Calculated properties

Compound  System  Theory  Remark  Result
amorphous InGaO_x (In/Ga = 2/1)  O atom (bonded to 3 In and 1 Ga; 3.09 Å from the defect) at an O vacancy holding one H (charge +1; as H on metal; the missing O was bonded to 4 In; nearest metals In at 2.0 Å, In at 2.2 Å, In at 2.3 Å, In at 2.6 Å and In at 3.6 Å)  DFT (r2SCAN)  such values missed their lab check; a learned potential made the glass  quadrupole coupling C_Q of ¹⁷O 1.57 MHz; field-gradient asymmetry η 0.25
amorphous In-Zn oxide (In:Zn = 1:2)  O atom (bonded to 1 In and 3 Zn at 1.91 to 2.12 Å) (the lower in coupling of 2 such), defect-free, quenched sample 7  HSE06 on r²SCAN geometries  such values missed their lab check; a learned potential made the glass  quadrupole coupling C_Q of ¹⁷O 3.01 MHz